| Crystal | Case | Method | Remark | Result |
|---|---|---|---|---|
| a-InGaZnO₄ (low density, 5.53 g/cc) | O atom (bonded to 5 Zn; 3.52 Å from the defect) at an O vacancy (charge 0; the missing O was bonded to 1 In, 2 Ga and 1 Zn; nearest metals Ga at 1.7 Å, Zn at 1.8 Å, In at 2.4 Å, Ga at 2.5 Å and Ga at 3.4 Å) | HSE06 on r2SCAN geometries | such values missed their lab check; a learned potential made the glass | ¹⁷O QCC (C_Q) 2.56 MHz |
| Pt(111)/wz-Zn₀.₆₇Mg₀.₃₃O(0001)/Pt(111) heterostructure under short-circuit conditions | single-domain film of 8 cation layers, minority cations ordered in zigzag chains, sharp interfaces, fcc Pt electrodes strained to the film lattice | r2SCAN+rVV10 | not checked against measurements | min. principal electrode strain for lattice matching to the film (tensile > 0) 0.8 %; max. principal electrode strain for lattice matching to the film (tensile > 0) 0.8 % |
| tetragonal (P42/nmc) ZrO2 with Pb on 6.25% of the cation sites and compensating vacancies on 3.12% of the O sites | stress-free, one quasi-random Zr30Pb2O62 cell | r2SCAN+rVV10 | - | mean Born dynamical charge of Pb 3.37 e; mean Born dynamical charge of Zr 5.45 e; mean Born dynamical charge of O -2.75 e |
| intrinsic stacking fault on (111) in a random diamond-cubic Si0.75Ge0.25 alloy | in the absence of segregation | PBEsol on r2SCAN geometries | the same calculation in r2SCAN missed its lab check | planar fault energy 39.8 mJ/m² |
| amorphous indium gallium oxide with an atomic In:Ga ratio of 1:5 | O atom (bonded to 3 Ga at 1.83 to 1.90 Å), quenched structure 1, no defects | LAK on r2SCAN geometries | such values missed their lab check; a learned potential made the glass | ¹⁷O QCC (C_Q) 5.85 MHz |
| SiGe (space group F-43m) doped with 3.7×10²⁰ cm⁻³ P occupying 1.56% of the Si sublattice | ordered alloy, neutral dopants in a periodic supercell, undoped r2SCAN lattice parameters, without SOC | LAK on r2SCAN geometries | the same calculation in HSE06 missed its lab check | optical mass m_opt of the unperturbed host bands filled to the same electron concentration 0.338 m0; unscreened Drude plasma frequency of the pure host with equivalent rigid-band electron doping 1.22 eV |
| hydroxylated m-HfO₂(1̄11) with 2.3 terminal and 2.3 bridging OH groups per nm² | band of the antisymmetric deformation of CH3 bonded to N (4 modes per cell) at the reacting site after the step O-H* + SiMe2(NMe2)2 → O-SiMe2(NMe2)* + HNMe2, 1.3 nm² per periodic cell | r2SCAN+rVV10 | such values missed their lab check in r2SCAN+rVV10; the product may have lower forms | ν̃_harm of the band's lowest-wavenumber component 1476 cm^-1; maximum harmonic wavenumber among the band's modes 1508 cm^-1 |
| perovskite-phase SrTiO₃ with Ba occupying 1 of the Sr sites in 4 formula units | (001) film at -2% biaxial strain, space group Cmm2, pseudocubic axes a ≤ b | PBEsol | not checked against measurements; for one orientation of the dopants; the cell is polar, so this may be a frozen ferroelectric's response; omits the quantum motion that keeps real SrTiO3 non-polar; includes local shifts around the defects | polarization P from ionic displacements and formal charges 22.8 μC/cm2 |
| a-Al₂O₃/a-InGa₃Zn₂O₈ interface with a nearby oxygen vacancy | 2.6 Å into the amorphous InGa3Zn2O8 from interface 1, total charge +1, reaction: H in the O vacancy → the vacancy + H on a nearby anion | r²SCAN | one path at one site in one model; the products have a lower arrangement; only H's modes are counted; not checked against measurements | zero-point energy correction to the forward activation energy, with hydrogen -0.065 eV; zero-point energy correction to the forward activation energy, with deuterium -0.046 eV; ZPE(transition state) − ZPE(final state) for hydrogen -0.189 eV; zero-point vibrational energy correction to the reverse activation barrier, deuterium isotope -0.134 eV; zero-point energy correction to the reaction energy, with hydrogen 0.124 eV; ZPE(final state) − ZPE(initial state), D isotope 0.088 eV |
| adsorbed Al(CH₃)ClI on Al-terminated Al₃Ti(110) | - | RPBE//rev-vdW-DF2 | the same calculation in rev-vdW-DF2 missed its lab check on binding energies; some starts fell apart, so it may be short-lived | Gibbs free energy change on adsorption (harmonic) at 200 °C and 10 Pa 0.36 eV; Gibbs free energy change on adsorption (harmonic) at 300 °C and 10 Pa 0.63 eV; Gibbs free energy change on adsorption (harmonic) at 400 °C and 10 Pa 0.90 eV |
| gas-phase reaction ReCl → Re + Cl | - | a collision-limit estimate on ωB97M(2)//PBE0-D3(BJ) | not checked against measurements; a ground state's spin is unsure | upper-limit estimate of log10(k∞ / s⁻¹) at T = 200 °C -19.2; upper-limit estimate of log10(k∞ / s⁻¹) at T = 300 °C -13.3; upper-limit estimate of log10(k∞ / s⁻¹) at T = 400 °C -9.1 |
| 2×1-reconstructed Si(001) with rebonded SB steps, otherwise H-terminated | reaction Si4H10(g) → Si2H5* + Si2H5* (dissociative adsorption) at two neighbouring rebonded atoms at a step's foot (bare Si and bare Si), in-plane supercell area 4.73 nm² | r2SCAN+rVV10 | not checked against measurements | adsorption energy before reaction, E(adsorbed) − E(separated) -0.69 eV; energy of reaction, from isolated reactants to product -2.80 eV |
| Si–Si bond breaking by F⁻ attack on SiH₂(OH)-SiH₃ in water (cluster model for Si) | with 3 extra explicit water molecules and 1 M etchant, via an associative route | DLPNO-CCSD(T)/CBS//B3LYP-D4 plus ωB97M-V/SMD solvation | this method missed its lab check | Gibbs free energy of association of the separated reactants into the reactant complex at 25 °C 23.7 kJ/mol; Gibbs free energy of the first transition state (Si-F bond formation) relative to the separated reactants at 25 °C 54.6 kJ/mol; relative free energy ΔG of the adduct IM1 at 25 °C (separated reactants taken as zero) 37.2 kJ/mol; ΔG(TS2, Si–Si cleavage) vs. separated reactants at 25 °C 58.2 kJ/mol; relative Gibbs energy ΔG of INT2 (bond cleaved, incoming group bound to the central atom, 25 °C, separated reactants as zero) 47.0 kJ/mol; Gibbs free energy change from the separated reactants to the product complex at 25 °C -67.8 kJ/mol |
| aqueous-phase Si–N bond breaking by HF in silicon nitride modeled by the SiF₃-NH₂ cluster | with 3 extra explicit water molecules and 1 M etchant, via an associative route | LC-ωPBE-D3(BJ)/SMD//B3LYP-D4 | this method missed its lab check | Gibbs energy of the fourth transition state relative to the separated reactants (Si-N breaks and 3 H transfers, 25 °C) -1.5 kJ/mol; Gibbs free energy change from the separated reactants to the product complex at 25 °C -93.2 kJ/mol |
| Au_3 cluster on the bare TiN(111) surface with Ti as the outermost layer | adsorption only, no surface reaction | RPBE | the same calculation in r2SCAN+rVV10 missed its lab check; the program warned about an electronic state; the slab's magnetism may be an artefact | energy of the heaped or upright form less the flat-lying form 1.46 eV |
| the gas-phase dissociation IrCl(OH) → IrCl + OH | - | CCSD(T)//ωB97X-D3(BJ) | not checked against measurements | BDE at 0 K 3.87 eV |